Simulation summary

Compound, Case, Functional, Remark, Result
OH-terminated amorphous SiO₂ (4.1 OH nm⁻²), "etch step (*O)SiCl3 + HCl(g) + H2O(g) → *OH + H2O(g) + SiCl4(g) (HCl breaking the last Si-O back bond, with H2O as the proton's relay; once the site has reacted with 2 HCl), at the silicon atom that originally has one 1.61 Å Si-O bond and 2.01, 2.03 and 2.04 Å Si-Cl bonds, losing the 1.61 Å bond, 1.45 nm² per cell", HSE06-D3(BJ)//r²SCAN+rVV10 with a CCSD(T) cluster correction, "not checked against measurements; a proton is already shared or passed in the adsorbed state; one patch of a glass that a learned potential made; one site of one small amorphous model; the surface is metastable, as it has a lower form", co-adsorption energy of the two reactant molecules (negative if bound) -0.85 eV
Si(100)-(2×1):H with one H on each dimer atom, "etch step (*Si)2(*SiH)SiF + HF(g) + HF(g) → (*Si)(*SiH)SiF2 + *SiH + HF(g) (HF breaking the Si-Si back bond, with a second HF as the proton's relay), A = 1.18 nm² per surface cell", ωB97M-V//r²SCAN+rVV10, not checked against measurements, "co-adsorption energy of both molecules before reaction (negative if bound) -0.74 eV; ΔE (separated reactants → separated products) -0.89 eV; ΔE from separated reactants to adsorbed products, prior to desorption -1.17 eV; E_des of the gaseous product 0.28 eV"